Simulation summary

Crystal  System  Functional  Result
second transition state in the aqueous oxidation of the Si-Ge bond of SiH3-GeH3 (a cluster model of SiGe) by H2O2  3 further explicit waters, etchant at 1 mol/L, multistep oxidation; at this point: Ge-O forms, Si-Ge breaks, O-O breaks and H transfer  B3LYP-D4/C-PCM  silicon–germanium separation along the bond to the leaving group 2.505 angstrom; imaginary frequency (absolute value) 540 cm^-1
aqueous Si(SiH3)2(OH)-GeH3  before any attack on the bond shown by the dash  B3LYP-D4/C-PCM  silicon–germanium separation along the bond to the leaving group 2.400 angstrom
third transition state in the aqueous cleavage of the Si-Ge bond of SiH(GeH3)2-GeH3 (a cluster model of SiGe) by F⁻  3 further explicit waters, etchant at 1 mol/L, associative path; at this point: Si-O forms and H transfer  B3LYP-D4/C-PCM  silicon–germanium separation along the bond to the leaving group 4.208 angstrom; imaginary frequency (absolute value) 1287 cm^-1; Si···O distance for the bond being formed 1.945 angstrom; ∠(forming bond, bond to LG) 44 °
TS2 structure on the Si–Ge cleavage pathway of Si(GeH$_3$)(OH)$_2$-GeH$_3$ (a molecular model of SiGe) reacting with HCl in water  3 further explicit waters, etchant at 1 mol/L, its parts already together, direct path with no adduct; at this point: 2 H transfers  B3LYP-D4/C-PCM  silicon–germanium separation along the bond to the leaving group 4.171 angstrom; imaginary frequency (absolute value) 958 cm^-1
the first transition state in the aqueous cleavage of the Si-Ge bond of Si(GeH3)F2-GeH3 (a cluster model of SiGe) by HF  3 further explicit waters, etchant at 1 mol/L, associative path; at this point: Si-F forms and H transfer  B3LYP-D4/C-PCM  silicon–germanium separation along the bond to the leaving group 2.391 angstrom; imaginary frequency (absolute value) 156 cm^-1; Si···F distance for the bond being formed 2.416 angstrom; ∠(forming bond, bond to LG) 79 °
first transition state in the aqueous cleavage of the Si-Ge bond of Si(OSiH3)2(GeH3)-GeH3 (a cluster model of SiGe under its native oxide) by F⁻  3 further explicit waters, etchant at 1 mol/L, associative path; at this point: Si-F forms  B3LYP-D4/C-PCM  silicon–germanium separation along the bond to the leaving group 2.387 angstrom; imaginary frequency (absolute value) 58 cm^-1; Si···F distance for the bond being formed 2.176 angstrom; ∠(forming bond, bond to LG) 80 °
third transition state in the aqueous cleavage of the Si-Ge bond of Si(OSiH3)2(GeH3)-GeH3 (a cluster model of SiGe under its native oxide) by HF  3 further explicit waters, etchant at 1 mol/L, associative path; at this point: H transfer  B3LYP-D4/C-PCM  silicon–germanium separation along the bond to the leaving group 4.248 angstrom; imaginary frequency (absolute value) 478 cm^-1
second transition state for cleavage of the Si–Ge bond in the SiGe cluster model SiH$_2$(OH)-Ge(SiH$_3$)$_3$ by OH⁻ in water  3 further explicit waters, etchant at 1 mol/L, direct path with no adduct; at this point: H transfer  B3LYP-D4/C-PCM  silicon–germanium separation along the bond to the leaving group 3.983 angstrom; imaginary frequency (absolute value) 1186 cm^-1
second transition state for cleavage of the Si–Ge bond in the SiGe cluster model SiH(GeH$_3$)(OH)-GeH$_3$ by HF$_2$⁻ in water  3 further explicit waters, etchant at 1 mol/L, associative path; at this point: Si-Ge breaks  B3LYP-D4/C-PCM  silicon–germanium separation along the bond to the leaving group 3.088 angstrom; imaginary frequency (absolute value) 61 cm^-1
first intermediate in the aqueous cleavage of the Si-Ge bond of SiH(GeH3)2-GeH3 (a cluster model of SiGe) by F⁻  3 further explicit waters, etchant at 1 mol/L, associative path; at this point: adduct  B3LYP-D4/C-PCM  silicon–germanium separation along the bond to the leaving group 2.394 angstrom; Si-F bond length (entering group) 1.931 angstrom; entering group–reaction centre–leaving group bond angle 90 °
second TS of NH$_3$-promoted hydrolytic Si–Ge bond scission in aqueous SiH$_2$(GeH$_3$)-GeH$_3$ (a molecular model of SiGe)  3 further explicit waters, etchant at 1 mol/L, direct path with no adduct; at this point: H transfer  B3LYP-D4/C-PCM  silicon–germanium separation along the bond to the leaving group 4.165 angstrom; imaginary frequency (absolute value) 1321 cm^-1
first transition state in the aqueous oxidation of the Si-Ge bond of SiH2(OH)-GeH3 (a cluster model of SiGe) by HO2⁻  3 further explicit waters, etchant at 1 mol/L, multistep oxidation; at this point: Si-O forms  B3LYP-D4/C-PCM  silicon–germanium separation along the bond to the leaving group 2.388 angstrom; imaginary frequency (absolute value) 49 cm^-1; Si···O distance for the bond being formed 2.520 angstrom; ∠(forming bond, bond to LG) 76 °